Simulation summary

## AsS2Sb2 [C2/m]
r2SCAN+rVV10 results
mass per unit volume: 5.17 g/cm^3
formation energy ΔE_cp relative to the most competing phases: -9 meV per atom
E_coh per atom: 3.17 eV atom⁻¹
expt.: density 5.21 g/cm³ (pääkkönenite, calculated from X-ray cell)

## CeZr7O16 [P-4m2]
r²SCAN results
mass per unit volume: 6.19 g/cm^3
formation energy ΔE_cp relative to the most competing phases: 40 meV per atom
E_coh per atom: 7.42 eV atom⁻¹

## Zr3O [R-3c]
r²SCAN results
mass per unit volume: 6.68 g/cm^3
formation energy ΔE_cp relative to the most competing phases: -13 meV per atom
E_coh per atom: 6.50 eV atom⁻¹
DOS at E_F: 0.34 per eV per atom

## BiLa3O6 [P21/c]
r²SCAN results
mass per unit volume: 6.55 g/cm^3
formation energy ΔE_cp relative to the most competing phases: 99 meV per atom
E_coh per atom: 6.12 eV atom⁻¹

## Ag3Li13 [Amm2]
r²SCAN results
mass per unit volume: 2.41 g/cm^3
formation energy ΔE_cp relative to the most competing phases: 14 meV per atom
E_coh per atom: 1.89 eV atom⁻¹
DOS at E_F: 0.39 per eV per atom

## Bi3NSr5 [P63/mcm]
r2SCAN+rVV10 results
mass per unit volume: 6.22 g/cm^3
formation energy ΔE_cp relative to the most competing phases: 64 meV per atom
E_coh per atom: 3.48 eV atom⁻¹
DOS at E_F: 0.36 per eV per atom

## GaSSc3 [Cmcm]
r²SCAN results
mass per unit volume: 3.91 g/cm^3
formation energy ΔE_cp relative to the most competing phases: 16 meV per atom
E_coh per atom: 4.73 eV atom⁻¹
DOS at E_F: 0.68 per eV per atom

## calcite-type BInO3
r²SCAN results
mass per unit volume: 5.50 g/cm^3
formation energy ΔE_cp relative to the most competing phases: -90 meV per atom
E_coh per atom: 5.71 eV atom⁻¹

## Ti3GeO8 [Cmmm]
r²SCAN results
mass per unit volume: 4.69 g/cm^3
formation energy ΔE_cp relative to the most competing phases: 32 meV per atom
E_coh per atom: 6.29 eV atom⁻¹

## N2SrZr [R-3m]
r²SCAN results
mass per unit volume: 5.89 g/cm^3
formation energy ΔE_cp relative to the most competing phases: 7 meV per atom

## Ag4Pt3 [C2/m]
r²SCAN results
mass per unit volume: 14.82 g/cm^3
formation energy ΔE_cp relative to the most competing phases: 30 meV per atom
E_coh per atom: 4.12 eV atom⁻¹
DOS at E_F: 0.41 per eV per atom

## PPdTm [Pnma]
r2SCAN+rVV10 results
mass per unit volume: 9.95 g/cm^3
formation energy ΔE_cp relative to the most competing phases: -25 meV per atom
DOS at E_F: 0.02 per eV per atom

## GeSc4Te4 [C2/m]
r²SCAN results
mass per unit volume: 5.21 g/cm^3
formation energy ΔE_cp relative to the most competing phases: 4 meV per atom
E_coh per atom: 4.56 eV atom⁻¹
DOS at E_F: 0.07 per eV per atom

## CaSb2Sn2 [Cmcm]
r2SCAN+rVV10 results
mass per unit volume: 5.71 g/cm^3
formation energy ΔE_cp relative to the most competing phases: 75 meV per atom
E_coh per atom: 3.34 eV atom⁻¹
DOS at E_F: 0.20 per eV per atom

## rutile ZnF2 [P42/mnm]
r²SCAN results
mass per unit volume: 4.96 g/cm^3
formation energy ΔE_cp relative to the most competing phases: -2559 meV per atom
E_coh per atom: 3.67 eV atom⁻¹
expt.: density 4.84 g/cm³ (tetragonal), cohesive energy 244.8 kcal/mol (298 K, atomization enthalpy)

## AgGaMg2Se4 [I-42m]
r²SCAN results
mass per unit volume: 4.40 g/cm^3
formation energy ΔE_cp relative to the most competing phases: 6 meV per atom
E_coh per atom: 3.41 eV atom⁻¹

## HfSe4Ta [C2/m]
r²SCAN results
mass per unit volume: 7.58 g/cm^3
formation energy ΔE_cp relative to the most competing phases: 47 meV per atom
E_coh per atom: 5.28 eV atom⁻¹
DOS at E_F: 0.35 per eV per atom

## InNb2O6 [C2/m]
r²SCAN results
mass per unit volume: 5.41 g/cm^3
formation energy ΔE_cp relative to the most competing phases: 109 meV per atom
E_coh per atom: 6.10 eV atom⁻¹
DOS at E_F: 0.35 per eV per atom

## CaSrTl [Pnma]
PBEsol results
mass per unit volume: 5.31 g/cm^3
DOS at E_F: 0.84 per eV per atom

## Bi2GeO5 [Cmc21]
r²SCAN results
mass per unit volume: 8.07 g/cm^3
formation energy ΔE_cp relative to the most competing phases: 7 meV per atom
E_coh per atom: 4.33 eV atom⁻¹

## ordered Ti2In0.5Al0.5N [P-3m1]
r²SCAN results
mass per unit volume: 5.48 g/cm^3
formation energy ΔE_cp relative to the most competing phases: 6 meV per atom
E_coh per atom: 5.53 eV atom⁻¹
DOS at E_F: 0.45 per eV per atom

## Na2S3Zr [C2/m]
r2SCAN+rVV10 results
mass per unit volume: 3.12 g/cm^3
formation energy ΔE_cp relative to the most competing phases: -64 meV per atom
E_coh per atom: 4.64 eV atom⁻¹

## NaCr3O8 [C2/m]
r2SCAN+U results
mass per unit volume: 3.24 g/cm^3
formation energy ΔE_cp relative to the most competing phases: -22 meV per atom

## NiAs-type MnTe
r²SCAN results
mass per unit volume: 6.19 g/cm^3
formation energy ΔE_cp relative to the most competing phases: 48 meV per atom
E_coh per atom: 3.31 eV atom⁻¹
expt.: density 6 g/cm³ (hexagonal, 298 K), cohesive energy 585 kJ/mol (heats of formation)